| Formula | Symmetry | Method | Remark | Result |
|---|---|---|---|---|
| Cu2TeCl6 | R-3 | DFT (LDA) | - | formation energy -0.70 eV/atom |
| SrScF₅ | P-1 | PET-MAD-S 1.6 (machine-learned potential) | without LO-TO splitting | highest zone-center phonon frequency 512 cm-1 |